Computed values

1. AuNi₃Sr₂Sb₄ (C222): r²SCAN+SOC DOS within ~0.4 eV of E_F 0.487 states/eV per atom
2. A15 IrTi₃, Zn_Ti defect, 8.33% Zn doping: HSE06 DOS within ~0.4 eV of E_F 0.774 states/eV per atom
3. Ti5Ta5Si6 (Amm2), neutral Ti-on-Ta antisite (next to 5 Si, 4 Ta and 6 Ti), 32-atom cell: r²SCAN+SOC DOS within ~0.4 eV of E_F 0.679 states/eV per atom
4. Sr3Sn5 (Cmcm): HISS DOS within ~0.4 eV of E_F 0.340 states/eV per atom
5. WTi₂C₂ (R3m): r2SCAN DOS within ~0.4 eV of E_F 0.275 states/eV per atom
6. Fe2Ni3Al3 (Amm2): LDA DOS within ~0.4 eV of E_F 0.747 states/eV per atom, spin polarization near E_F -19.91 %, largest single-site spin moment (m_max) 2.264 μ_B
7. GaY₃O (Cmcm): r2SCAN DOS within ~0.4 eV of E_F 0.674 states/eV per atom
8. La2PtAl3 (R-3m), In substituting for Al, 1 in 12: TM DOS within ~0.4 eV of E_F 0.604 states/eV per atom
9. WC-type tungsten mononitride, La_W defect, 5.56% La doping: r²SCAN+rVV10+SOC DOS within ~0.4 eV of E_F 0.248 states/eV per atom
10. Cu₆Pd (R3̄m): MGGAC DOS within ~0.4 eV of E_F 0.285 states/eV per atom
11. GaInAlTe₃ (C2/m): SCAN DOS within ~0.4 eV of E_F 0.353 states/eV per atom
12. Fe2TlSe2 (I4/mmm): WC DOS within ~0.4 eV of E_F 0.706 states/eV per atom, spin polarization near E_F -33.10 %, largest single-site spin moment (m_max) 2.925 μ_B
13. Ba2Mg2Ga (C2/c), neutral Ga interstitial, 40-atom cell: r²SCAN+SOC DOS within ~0.4 eV of E_F 0.607 states/eV per atom
14. NbRu2Al (Fm-3m): BEEF-vdW DOS within ~0.4 eV of E_F 0.121 states/eV per atom
15. W2Si (Fddd): HSE06 DOS within ~0.4 eV of E_F 0.365 states/eV per atom
16. Ti3C2As (P63/mmc), F substituting for C, 1 in 16: PBEsol DOS within ~0.4 eV of E_F 0.436 states/eV per atom